First-principles data

1. Sc6SbSe5 (space group C2/m, no. 12): DFT-r2SCAN mean atomic volume 21.2 Å3/atom